Calculated properties

gas-phase reaction Pt(MeCp)2 → Pt(MeCp) + MeCp by PBE0-D3(BJ) (remark: not checked against measurements) -> bond dissociation enthalpy, ΔH_298 317.0 kJ/mol, entropy of reaction at 298 K and 1 bar 221 J/(mol K)